1. elementary step SiH3CH3* → SiH2CH3* + H* on the Si termination of tetragonal WSi2(112) at 16.9 nm⁻² F precoverage, supercell area of 1.24 nm²: rev-vdW-DF2 (remark: this method missed its lab check on clean surfaces' barriers; the layer has a lower arrangement that the search missed; the surface itself rearranges; counts from the reactant's rearranged layer; the top may be too high, as its layer is in a higher form than the reactant's; may include a further rebuilding of the surface) transition-state energy referenced to the vapour-phase reactant 1.53 eV
2. Si2H6(ads) → SiH3SiH2(ads) + H(ads) on Si-terminated tetragonal MoSi2(112), PF3-precovered at 4.0 nm⁻², supercell area of 1.24 nm²: rev-vdW-DF2 (remark: this method missed its lab check on clean surfaces' barriers; the layer has a lower arrangement that the search missed; the surface itself rearranges; counts from the reactant's rearranged layer; the top may be too high, as its layer is in a higher form than the reactant's; the search may have missed a lower arrangement of the layer) transition-state energy referenced to the vapour-phase reactant -0.01 eV
3. reaction Ni(CO)4* → Ni(CO)3* + CO* on Ni-terminated δ-Ni2Si(100) (axes b < a < c) precovered with 3.8 CO per nm², supercell area of 1.05 nm²: optB88-vdW//rev-vdW-DF2 (remark: the same calculation in rev-vdW-DF2 missed its lab check on clean surfaces' barriers; the layer rearranges into a higher form than its reference, and a lower one may exist; only an estimate, as no saddle converged) transition-state energy referenced to the vapour-phase reactant -1.77 eV
4. H loss from Ni(CH2CHCH2)2* to give Ni(CH2CHCH2)(CH2CHCH)* and H* on the Si-terminated (111) facet of NiSi2 already carrying 7.8 Cl adatoms per nm², supercell area of 1.15 nm²: RPBE//rev-vdW-DF2 (remark: the surface itself rearranges; the layer rearranges into a higher form than its reference, and a lower one may exist) transition-state energy referenced to the vapour-phase reactant 3.38 eV